{"formula": "wurtzite AlN", "case": "zirconium–yttrium defect pair (Zr_Al–Y_Al), charge 0, spin 1/2, about Cs symmetry, nucleus: Al with 4 N at 1.84 to 1.90 Å, 5.59 Å from the atom with the most spin, mean of 2 alike", "xc": "HSE06", "remark": "rough, as it's sensitive to the k-mesh; the isotropic part lacks core polarization", "isotropic ²⁷Al HFCC [MHz]": 4.00, "axial part b of the aluminum-27 hyperfine interaction (A∥ = A_iso + 2b) [MHz]": 0.25}
{"formula": "corundum (Al2O3)", "case": "yttrium–lanthanum defect pair (Y_Al–La_Al), charge +2, spin 1, about C1 symmetry, nucleus: Al with 5 O at 1.78 to 2.01 Å, 2.28 Å from the atom with the most spin", "xc": "DD-PBE0 on HSE06 geometries", "remark": "the isotropic part lacks core polarization", "isotropic ²⁷Al HFCC [MHz]": -9.87, "axial part b of the aluminum-27 hyperfine interaction (A∥ = A_iso + 2b) [MHz]": -0.17}